crystal	space group	case	method	remark	result	experiment
YTiF₆	Fm-3m	(110) biaxial strain, ε = +1%	r²SCAN	doubtful: the cells may be in different spin or electronic states, so their differences needn't come from the stated change	avg. NN distance rNN 2.001 angstrom; shortest F–X distance (X in the first shell) 1.963 angstrom; maximum distance from F to its first-shell neighbors 2.176 angstrom; strain component in the direction normal to (110) -1.170 %	-
RuZr₅N₅	C2/m	+3% axial strain in the [100] direction	SevenNet-l3i5 (machine-learned potential)	-	strain energy 7.275 meV per atom; uniaxial stress (tension positive) 4.972 GPa	-
Fe₃CoN₄	P-43m	(001) biaxial strain, ε = +1.5%	LAK	-	average DOS within approximately ±0.2 eV of the Fermi level 0.382 states/eV per atom	-
AuMg₅Ga₄	R-3m	-	SG4	-	average DOS within approximately ±0.2 eV of the Fermi level 0.387 states/eV per atom	-
MgCdAgInS₄	Cm	sheared by +3.6% between the [001] and [010] axes	MS0	-	lowest photon energy hν with α ≥ 10 μm⁻¹ 3.279 eV; R(589 nm) 17.75 %; real refractive index (589 nm) 2.441; imaginary part of the refractive index at 589 nm 0.171; real refractive index (193 nm) 2.217; imaginary part of the refractive index at 193 nm 1.278	-
magnesium gallate	Cmce	-	GGA-PBEsol	-	bulk modulus K 126 GPa	MgGa2O4 (spinel, Fd-3m): bulk modulus = 192 GPa (single crystal, 298 K, calculated from measured stiffnesses)
Sc4TeS2	Cmcm	+0.5% biaxial strain in the (010) plane	SevenNet-0 (machine-learned potential)	-	cell volume per atom 20.5 Å³ per atom	-
Cd₂Sn₂ZnSe₅	R3m	under 1.5 GPa pressure	HSE	-	average DOS within approximately ±0.2 eV of the Fermi level 0.049 states/eV per atom	-